Calculated properties

formula  space group  method  magnetic polarization J (spin only) [T]  measured
orthorhombic ZrFeGa intermetallic  Imma, no. 74  r2SCAN with spin–orbit coupling  0.36  -
Mn2CrGe  Fm-3m  r2SCAN with spin–orbit coupling  0.80  -
tetragonal MnCuZn$_{4}$ intermetallic  P4/mmm, no. 123  r2SCAN with spin–orbit coupling  0.54  -
MgCo4Zn8  I4/mmm  r2SCAN with spin–orbit coupling  0.36  -
tetragonal Ti$_{2}$FeNi$_{9}$ intermetallic  P4/mmm, no. 123  r2SCAN with spin–orbit coupling  0.47  -
orthorhombic Ti$_{5}$MnCo$_{6}$ intermetallic  Cmmm, no. 65  r2SCAN with spin–orbit coupling  0.64  -
cubic TiNbMnCo intermetallic  F$\bar{4}$3m, no. 216  r2SCAN with spin–orbit coupling  0.24  -
orthorhombic Ca$_{2}$CrO$_{4}$Cl  Pbcm, no. 57  r2SCAN with spin–orbit coupling  0.10  -
Cu2Sb-type MnAlGe  P4/nmm, no. 129  r2SCAN with spin–orbit coupling  0.62  saturation magnetisation 0.369 T (tetragonal, single crystal, 298 K, magnetization curves)
cubic Fe$_{6}$NiGaN$_{2}$ (iron nickel gallium nitride)  Fm$\bar{3}$m, no. 225  r2SCAN with spin–orbit coupling  1.65  -
Co12In4C3  P4/mmm  r2SCAN with spin–orbit coupling  0.13  -
cubic CuGaCr$_{4}$Te$_{8}$ (copper gallium chromium telluride)  F$\bar{4}$3m, no. 216  r2SCAN with spin–orbit coupling  0.38  -